Simulation summary

clean W(110), O atom (in ClMoO2; bonded to Mo, and to 2 W of the surface) of the adsorbed product of the step MoO2Cl2 → MoO2Cl* + Cl*, at a coverage of 0.88/nm² by r2SCAN+rVV10 (remark: the product may have lower forms) => bond length d(O-Mo) 1.95 Å, d_min(O_ads–W_surf) 2.04 Å, O-W bond length to surface (max) 2.19 Å, height z (z = 0 at the top heavy atom of the adsorbate-free surface) 1.6 Å
the gas-phase reaction Al(CH3CH(CH3)O)Cl2 → AlHCl2 + CH3C(CH3)O by transition-state theory on ωB97M(2)//PBE0-D3(BJ) with Lindemann falloff (remark: the same calculation in ωB97M-V missed its lab check on main-group rates; the saddle lies below the separated products) => log₁₀ of the unimolecular rate constant k_uni (s⁻¹) at 300 °C in 100 Pa of N2 1.7
an O vacancy near the interface of amorphous Hf0.5Zr0.5O2 on amorphous SiO2, 0.3 Å into the amorphous Hf0.5Zr0.5O2 from interface 1, at a site bonded to 1 Si + 1 Zr by r²SCAN (remark: one site in one model; a metastable level in HSE06; the same calculation in HSE06 missed its lab check) => ε(+1/0) − E_VBM, a-Hf0.5Zr0.5O2 1.76 eV
hydroxylated m-HfO2(-111) slab with 2.3 singly coordinated and 2.3 bridge-bonded OH groups per nm² of surface, Cl atom (in Cl4Mo; bonded to Mo) of the adsorbed product of the step O-H* + MoCl5 → O-MoCl4* + HCl, at a coverage of 0.76/nm² by PBEsol ΔSCF on r2SCAN+rVV10 geometries (remark: not checked against measurements; the product may have lower forms) => Cl 2p3/2 core-level shift with respect to H-bound Cl in gaseous HCl -4.04 eV
gas-phase dissociative ionization e⁻ + InH(OMe)2 → InH(OMe)⁺ + OCH3 + 2 e⁻ by r2SCAN-D4//ωB97X-D3(BJ) (remark: not checked against measurements) => thermodynamic threshold energy at 0 K 9.94 eV
rhombohedral Li5Na2Sn4 (No. 166), r²SCAN geometry by HSE06 + Boltzmann transport with a constant mean free path (remark: not checked against measurements) => transverse ordinary magnetoresistance Δρ/ρ0 (three-axis mean, B × mean free path = 100 T·nm) 2.9 %, transverse ordinary magnetoresistance Δρ/ρ0 (three-axis mean, B × mean free path = 1000 T·nm) 120 %, orbital contribution to the longitudinal magnetoresistance at Bλ = 100 T nm, averaged over x, y and z 1.1 %, orbital contribution to the longitudinal magnetoresistance at Bλ = 1000 T nm, averaged over x, y and z 39 %
indium monophosphide, Ga dopant on a P site, net magnetization 2 μB (q = +2), 3 μB (q = +1) by HISS (remark: one charge is never the lowest (negative U); the same atoms are lower as another defect; the spin is unsure; such values missed their lab check) => vertical emission energy for radiative electron capture at charge state +2 0.77 eV, vertical excitation energy from the VBM to the defect level, initial charge state +2 0.96 eV
beta-trisilicon tetranitride (No. 176), Mn dopant on a Si site, defect conc. 1E20/cm3, q = -2, 5 unpaired e⁻, directional avg., excl. free-carrier scattering by HSE06 (partly with r2SCAN force constants) + T-matrix and Boltzmann transport (remark: the same calculation in r2SCAN missed its lab check on dopants that give free carriers; the defect's scattering is probably a little low; leaves out scattering by the defect's spin or reorientation; may not be converged in the phonon mesh; this method makes the pure crystal's conductivity far too high) => κL (300 K, defect IFC perturbation only) 88.3 W/m-K